Task: estimate the HSE06 at r2SCAN's lattice result for S on O's site next to a vacancy of Zn in wurtzite ZnO (P63mc) (charge -2, Cs symmetry, local vibrational mode: the highest of 4 found about its light atoms, in a phonon gap) (remark: its lab check passed, but had no case like this).
Answer: harmonic wavenumber 353 cm-1

Task: estimate the PBEsol result for the band of the antisymmetric C-H stretch of CH2 bonded to N and Ru (one mode per cell) at the reacting site after the step NMe2* → MeN=CH2* + H* (earlier: NMe2 is adsorbed alone) on bare ruthenium (0001) substrate (1.0 nm² cell) (remark: such values missed their lab check in r2SCAN+rVV10; the product may have lower forms).
Answer: harmonic wavenumber 2937 cm-1

Q: What does RPBE give for a defect pair of an arsenic substitutional and an oxygen interstitial defect in diamond-cubic germanium (Fd-3m) (at the measured lattice, charge +1, C1 symmetry, local vibrational mode: the highest of 2, an asymmetric Ge-O-Ge stretch)?
A: The ω_harm (64-site cell, 1 k-point) is 776 cm-1.

Task: estimate the rev-vdW-DF2 result for the band of the C-H stretch of CH bonded to two C and Ru (5 modes per cell) at the reacting site after the step N-H* + RuCp2 → N-Ru(C5H5)* + CpH on β-phase Si₃N₄ (0001) surface with areal densities of 6.0 NH₂/nm² and 6.0 NH/nm² (1.5 nm² cell) (remark: such values missed their lab check in r2SCAN+rVV10; the product may have lower forms).
Answer: intensity-weighted mean harmonic frequency 3117 cm-1

Task: estimate the rev-vdW-DF2 result for the band of the O-H stretch of OH bonded to Si (3 modes per cell) at the reacting site after the step O-H* + HfCl4 → O-HfCl3* + HCl on OH-functionalized Si(111) surface with one group bonded to each top-layer Si (1.2 nm² cell) (remark: an idealized termination; the product may have lower forms).
Answer: intensity-weighted mean harmonic frequency 3638 cm-1

Q: What does PBEsol at r2SCAN's lattice give for Cl on C's site next to Si on C's site in 4H-SiC (P63mc) (4H polytype, charge +2, Cs symmetry, local vibrational mode: the 2nd highest of 2, in a phonon gap) (remark: its lab check passed, but had no case like this)?
A: The harmonic wavenumber is 666 cm-1.

Q: What does HSE06 at r2SCAN's lattice give for a defect pair of an yttrium dopant on a titanium site and a hydrogen interstitial defect in anatase (titanium dioxide) (charge 0, C1 but nearly Cs symmetry, local vibrational mode: the highest of 2, mainly a stretch of O-H)?
A: The harmonic wavenumber is 3701 cm-1.

Q: What does HSE06 at r2SCAN's lattice give for a defect pair of a magnesium dopant on a gallium site and an oxygen dopant on a phosphorus site in cubic gallium phosphide (charge -2, Cs symmetry, local vibrational mode: the 2nd highest of 4, shared by the defect's O and Mg)?
A: The ω_harm (64-site cell, 1 k-point) is 497 cm-1.

Q: What does rev-vdW-DF2 give for the band of the Si-O stretch of OH bonded to Si (mixed with the motion of the slab's own bonds; the lower in wavenumber of 2 such; 2 modes per cell) at the reacting site after the step O-H* + SiMe3(NC4H8) → O-SiMe2(NC4H8)* + CH4 on α-cristobalite SiO2(101) with 4.9 single silanols per nm² (1.6 nm² cell) (remark: such values missed their lab check in r2SCAN+rVV10; the product may have lower forms)?
A: The intensity-weighted mean harmonic frequency is 884 cm-1.

Task: estimate the HSE06 at r2SCAN's lattice result for a defect pair of a lanthanum dopant on a hafnium site and a hydrogen interstitial defect in m-hafnium oxide (charge -2, C1 symmetry, local vibrational mode: the 2nd highest of 3).
Answer: ω_harm (96-site cell, 1 k-point) 1252 cm-1

Task: estimate the HSE06 at r2SCAN's lattice result for Mg on In's site next to N on P's site in zinc-blende InP (F-43m) (charge -1, C3v symmetry, local vibrational mode: the 3rd highest of 4, in a phonon gap) (remark: its lab check passed, but had no case like this).
Answer: ω_harm (64-site cell, 1 k-point) 227 cm-1

Q: What does PBEsol give for the band of the rock of SH2 bonded to Zn (mixed with the wag of SH2 bonded to Zn; 3 modes per cell) at the reacting site before the step S-H* + SiMe3(NMe2) → S-SiMe3* + HNMe2 on zincblende ZnS(110) surface with one H₂S adsorbed per surface Zn atom and 1/3 of the molecules dissociated to SH + H (1.2 nm² cell)?
A: The intensity-weighted mean harmonic frequency is 631 cm-1.